Calculations on the reaction Ru(PhEt)(chd)* → Ru(PhEt)* + chd* on Ru(10-15) precovered with 1.2 PhEt per nm² (1.69 nm² cell, PhEt: ethylbenzene, chd: 1,3-cyclohexadiene) with harmonic transition-state theory on r2SCAN+rVV10//rev-vdW-DF2 (remark: the same calculation in rev-vdW-DF2 missed its lab check on clean surfaces' barriers; close to its periodic image, so may depend on the cell's size; may be too fast, as any rise to the separated fragments isn't counted) yield a log10 of the reaction probability per collision from the gas (300 °C, if the layer doesn't block it) of 0.0.

With harmonic transition-state theory on RPBE//rev-vdW-DF2, we obtain for the reaction AlH3(N(CH3)3)* → AlH2(N(CH3)3)* + H* on Mo(110) precovered with 2.3 acac per nm² (1.75 nm² cell, acac: acetylacetonate) (remark: the layer has a lower arrangement that the search missed; may be too fast, as any rise to the separated fragments isn't counted) a log10 of the reaction probability per collision from the gas (300 °C, if the layer doesn't block it) of 0.0.

Calculations on the elementary step Rh(acac)3* → Rh(acac)2* + acac* on Rh(111) with 1.3 acac nm⁻² preadsorbed (1.57 nm² cell, acac: acetylacetonate) with harmonic transition-state theory on optB88-vdW//rev-vdW-DF2 (remark: the same calculation in rev-vdW-DF2 missed its lab check on clean surfaces' barriers; any barrier to entering the layer is left out; DFT didn't follow the whole path; may be too fast, as any rise to the separated fragments isn't counted; further bonds break past the saddle) yield a log10 of the reaction probability per collision from the gas (300 °C, if the layer doesn't block it) of -6.9.